Computed values

| crystal | case | functional | remark | result |
|---|---|---|---|---|
| Al$_2$O$_3$ on the cation-terminated In$_{0.5}$Ga$_{0.5}$As(001) surface | O vacancy (charge 0; 4.5 Å into the amorphous Al2O3 from the interface; nearest its centre are Al at 1.7 Å, Al at 1.9 Å and Al at 2.0 Å) in a stack | PBEsol on HSE06 geometries | atoms' shifts narrowly missed their lab check; one small model of the interface; the alloy is an ordered stand-in | initial-state Al 2p binding-energy shift caused by the defect (one atom 1.7 Å from the defect's centre) 0.06 eV; initial-state Al 2p binding-energy shift caused by the defect (one atom 1.9 Å from the defect's centre) 0.16 eV; initial-state Al 2p binding-energy shift caused by the defect (one atom 2.0 Å from the defect's centre) 0.23 eV; initial-state O 1s binding-energy shift caused by the defect (mean over 2 atoms 2.6 Å from the defect's centre) 0.10 eV; initial-state O 1s binding-energy shift caused by the defect (one atom 2.7 Å from the defect's centre, the lower in value of 2 sorts there) 0.13 eV; initial-state O 1s binding-energy shift caused by the defect (one atom 2.7 Å from the defect's centre, the higher in value of 2 sorts there) 0.27 eV |
| amorphous Al$_2$O$_3$ on an amorphous SiO$_2$ substrate | interstitial H (charge -1; 1.5 Å into the amorphous Al2O3 from the interface; nearest its centre are H at 0.0 Å, Al at 1.7 Å and Al at 1.9 Å) in a stack | PBEsol on HSE06 geometries | atoms' shifts narrowly missed their lab check; one small model of the interface | initial-state Al 2p binding-energy shift caused by the defect (one atom 1.7 Å from the defect's centre) -0.69 eV; initial-state Al 2p binding-energy shift caused by the defect (one atom 1.9 Å from the defect's centre) -0.12 eV; initial-state O 1s binding-energy shift caused by the defect (one atom 2.3 Å from the defect's centre, the lower in value of 2 sorts there) -0.71 eV; initial-state O 1s binding-energy shift caused by the defect (one atom 2.3 Å from the defect's centre, the higher in value of 2 sorts there) -0.61 eV; initial-state O 1s binding-energy shift caused by the defect (one atom 2.5 Å from the defect's centre, the lower in value of 2 sorts there) -0.99 eV; initial-state O 1s binding-energy shift caused by the defect (one atom 2.5 Å from the defect's centre, the higher in value of 2 sorts there) -0.36 eV |
| amorphous Al$_2$O$_3$ on an amorphous InGaZnO$_4$ substrate | O vacancy with added F (charge +1; 2.3 Å into the amorphous Al2O3 from the interface; nearest its centre are F at 0.0 Å, Al at 1.7 Å and In at 2.3 Å) in a stack | PBEsol on HSE06 geometries | atoms' shifts narrowly missed their lab check; one small model of the interface | initial-state Al 2p binding-energy shift caused by the defect (one atom 1.7 Å from the defect's centre) 0.52 eV; initial-state In 3d binding-energy shift caused by the defect (one atom 2.3 Å from the defect's centre) 0.38 eV; initial-state O 1s binding-energy shift caused by the defect (one atom 2.6 Å from the defect's centre) 0.45 eV; initial-state O 1s binding-energy shift caused by the defect (one atom 2.7 Å from the defect's centre, the lower in value of 2 sorts there) 0.22 eV; initial-state O 1s binding-energy shift caused by the defect (one atom 2.7 Å from the defect's centre, the higher in value of 2 sorts there) 0.46 eV; initial-state O 1s binding-energy shift caused by the defect (one atom 2.8 Å from the defect's centre) 0.17 eV |
| amorphous Al$_2$O$_3$ on an amorphous InGaZn$_4$O$_7$ substrate | O vacancy with 2 N in place of 2 O beside it (charge +3; spin moment 1 μB; 1.3 Å into the amorphous Al2O3 from the interface; nearest its centre are Al at 1.2 Å, N at 1.6 Å and N at 1.9 Å) in a stack | PBEsol on HSE06 geometries | atoms' shifts narrowly missed their lab check; one small model of the interface; includes a wider rearrangement of the stack; atoms move off their sites | initial-state Al 2p binding-energy shift caused by the defect (one atom 1.2 Å from the defect's centre) 0.50 eV; initial-state O 1s binding-energy shift caused by the defect (one atom 2.3 Å from the defect's centre) 1.21 eV; initial-state Ga 2p binding-energy shift caused by the defect (one atom 2.6 Å from the defect's centre) -0.16 eV; initial-state O 1s binding-energy shift caused by the defect (one atom 2.7 Å from the defect's centre, the 3rd highest in value of 3 sorts there) 0.67 eV; initial-state O 1s binding-energy shift caused by the defect (one atom 2.7 Å from the defect's centre, the 2nd highest in value of 3 sorts there) 1.37 eV; initial-state O 1s binding-energy shift caused by the defect (one atom 2.7 Å from the defect's centre, the highest in value of 3 sorts there) 2.60 eV |
| amorphous ZrO$_2$ on an amorphous Al$_2$O$_3$ substrate | O vacancy (charge +2; 3.1 Å into the amorphous Al2O3 from the interface; nearest its centre are O at 1.2 Å, Al at 1.7 Å and Al at 1.9 Å) in a stack | PBEsol on HSE06 geometries | atoms' shifts narrowly missed their lab check; one small model of the interface; includes a wider rearrangement of the stack; atoms move off their sites; the defect has rebonded away from its first site | initial-state Al 2p binding-energy shift caused by the defect (one atom 2.6 Å from the defect's centre) 0.99 eV; initial-state O 1s binding-energy shift caused by the defect (one atom 2.7 Å from the defect's centre, the 3rd highest in value of 3 sorts there) 0.27 eV; initial-state O 1s binding-energy shift caused by the defect (one atom 2.7 Å from the defect's centre, the 2nd highest in value of 3 sorts there) 0.58 eV; initial-state O 1s binding-energy shift caused by the defect (one atom 2.7 Å from the defect's centre, the highest in value of 3 sorts there) 0.95 eV; initial-state O 1s binding-energy shift caused by the defect (one atom 2.9 Å from the defect's centre) 0.17 eV; initial-state Al 2p binding-energy shift caused by the defect (one atom 2.9 Å from the defect's centre) 0.85 eV |